Calculated properties

With HSE06-D3(BJ)//r²SCAN+rVV10 with a CCSD(T) cluster correction, we obtain for the etch step (*Si)SiBr3 + Br(g) → *Si• + SiBr4(g) (Br• breaking the last Si-Si back bond; once the site has reacted with 2 HBr) on Si(100)-(2×1):H with one H on each dimer atom (1.18 nm² cell) (remark: not checked against measurements; without the halogen atom's spin-orbit coupling) an adsorption energy before reaction (negative if bound) of -0.24 eV.
Calculations on the reaction Mg-O-H* + SiMe3(NMe2) → Mg-O-SiMe3* + HNMe2 (next cycle's ligand exchange; following O-H* + MgCp2 → O-Mg(C5H5)* + CpH and then O-Mg(C5H5)* + H2O → O-Mg(OH)* + CpH; the grafted Mg is bonded to two O and one OH of the surface) on low-cristobalite SiO2(101) carrying 4.9 single (Q³) SiOH groups per 100 Å² (1.63 nm² cell) with HSE06-D3(BJ)//r²SCAN+rVV10 (remark: not checked against measurements; the reference surface relaxed to a lower form; the starting fragment isn't quite the equation's) yield a reactant adsorption energy (negative if bound) of -1.06 eV.